First-principles data

- La3Mg2Au3Sn (space group Amm2): r²SCAN R at λ = 450 nm 53 %, R at λ = 550 nm 58 %, R at λ = 633 nm 57 %, R at λ = 650 nm 57 %
- Ca2TiO4 (space group Pnma): r²SCAN r2SCAN band gap before spin-orbit correction 4.76 eV
- Y₂LiNaS₄ (space group No. 74): r2SCAN shifted to the HSE06 gap refractive index extrapolated to infinite wavelength 2.25, ε_∞ 5.05, refractive index at a wavelength of 589 nm 2.35, double refraction at long wavelengths 0.002, optical anisotropy Δn (589 nm) 0.002, V-number 15
- AlGa₂ZnSr (space group No. 119): r²SCAN G 50.2 GPa, modulus of elasticity 119 GPa, Poisson ratio 0.18, theoretical density 5.20 g/cm3, hydrostatic bulk modulus 62.0 GPa, A^U 0.12
- RhAuAl2 (space group Cm): r²SCAN mean imaginary dielectric constant ε₂ due to interband transitions at wavelengths of 800 to 2500 nm 24
- Sc2FeRu4RhB2 (space group P4/mbm): r²SCAN Sc 3d PDOS at E_F (states/eV/Sc atom) 0.35, Fe 3d PDOS at E_F (states/eV/Fe atom) 0.43, Ru 4d PDOS at E_F (states/eV/Ru atom) 0.98, Rh 4d PDOS at E_F (states/eV/Rh atom) 0.45, B 2p PDOS at E_F (states/eV/B atom) 0.22
- Ba3Lu4O9 (space group R3): r²SCAN K_0 120 GPa
- La3BO3N2 (space group Pnma): r²SCAN conduction-band density-of-states effective mass 0.67 mₑ, CB effective density of states at 300 K 1.4e+19 cm^-3, energy offset of the second conduction band from the first 0.51 eV, m_h* 1.9 mₑ, valence-band density-of-states effective mass 1.8 mₑ, effective DOS N_v (T = 300 K) 5.9e+19 cm^-3
- La2Pd2Si (space group Immm): r²SCAN R at λ = 450 nm 45 %, R at λ = 550 nm 52 %, R at λ = 633 nm 50 %, R at λ = 650 nm 50 %
- Nd₂ONCl (space group No. 156): r²SCAN effective mass of holes in the a–b plane 3.0 mₑ, m*_h,∥c 20 mₑ
- BiGaAu₅ (space group No. 123): r²SCAN V/N 20.3 Å³/atom
- Ba2Pt6BAs (space group R-3m): r²SCAN real permittivity ε′ at 633 nm 2.3, imaginary part of the dielectric constant at a wavelength of 633 nm 21